When ReFe9Ge8 (space group P-62m) (large pair separation) is calculated with GGA-PBEsol (remark: doubtful), the defect pairing energy (negative when pairing is favourable) is -0.204 eV. We ran mBEEF on the (001) surface of HfCoAl2 (space group Cmcm) (13.2 Å film) and found that its electron work function is 4.14 eV. We ran r2SCAN meta-GGA on Al2B3P4As (space group Cm) and found that its density of electronic states g(E) within roughly 0.4 eV on either side of the Fermi level is 0.081 states/eV per atom. When a neutral chlorine vacancy defect (Vac_Cl) in NbCs2ClI5 (space group I4mm) (supercell size: 36 atoms) is calculated with r2SCAN meta-GGA, the density of electronic states g(E) within roughly 0.4 eV on either side of the Fermi level is 0.823 states/eV per atom. We ran DFT-LDA on the (001) surface of Cr6Rh5Pt (space group Immm) (5.6 Å film) (remark: doubtful: the cells may be in different spin or electronic states, so their differences needn't come from the stated change) and found that its largest single-site spin moment (m_max) is 2.659 μB. When the (11-20) Ag3Pt surface (space group R-3m) (slab thickness = 7.0 Å) is calculated with HSE06 hybrid DFT (remark: doubtful: it includes the strain energy of another functional's geometry), the surface formation energy is 1.14 J m-2. When Ni4CuPt2Rh (space group I4/mmm) is calculated with MACE-MPA-0 (machine-learned potential), the Hill shear modulus is 91.57 GPa, the VRH-averaged elastic modulus E is 240.4 GPa, the elastic stiffness coefficient c11 is 345.6 GPa, the elastic stiffness coefficient c12 is 124.3 GPa, the elastic stiffness coefficient c13 is 177.0 GPa and the elastic stiffness coefficient c33 is 278.5 GPa. We ran r2SCAN meta-GGA on Ge6TeSe5 (space group Cm) and found that its shortest nearest-neighbor distance is 2.601 Å. We ran r2SCAN meta-GGA on Cu3Pt4 (space group R3) and found that its density of electronic states g(E) within roughly 0.4 eV on either side of the Fermi level is 0.752 states/eV per atom. We ran DFT-LDA on a neutral titanium vacancy defect (Vac_Ti) in TiZnN2 (space group I-42d) (supercell size: 40 atoms) and found that its total spin moment m_s of the cell is 4 μB and its largest single-site spin moment (m_max) is 0.755 μB. When a thin film exposing the (001) face of ZnPdYb (about 8 Å thick, with cerium in place of the outermost ytterbium) is calculated with rev-vdW-DF2 (remark: 4f moments left out), the DOS spin polarization near E_F is 67.80 % and the largest single-site spin moment (m_max) is 0.997 μB. When MnCo3Ru2 (space group Amm2) is calculated with GGA-PBEsol, the average distance from Co to its 12 nearest neighbors is 2.509 Å.